Computed values

B₄W (No. 71) / PBEsol / a-axis lattice constant: 2.957 angstrom / lattice parameter b: 4.952 angstrom / unit-cell parameter c: 5.773 angstrom / density: 8.921 g/cm³ / average nearest-neighbor distance ⟨dNN⟩: 1.872 angstrom / minimum distance from B to its nearest neighbors: 1.788 angstrom; vs experiment: B4W (P63/mmc): density 10.158 g/cm³
MgO₈SnTa₂ (No. 38), +1% isotropic strain within the (010) plane / PBE / volume per atom: 14.3 Å³ per atom
Ba₃S₂Se (No. 187) / PET-MAD-S 1.6 (machine-learned potential) / Voigt–Reuss–Hill shear modulus: 22.27 GPa / E_VRH: 56.68 GPa / elastic stiffness coefficient c11: 66.72 GPa / elastic stiffness coefficient c12: 27.38 GPa / elastic stiffness coefficient c13: 26.39 GPa / elastic stiffness coefficient c33: 81.61 GPa
SiTi (No. 65), ε_biax = +2% in the (001) plane, all other strains zero / WC / calculated Eg: 0.00 eV; vs experiment: unstrained SiTi (Pnma): band gap 0 eV (metallic, no gap)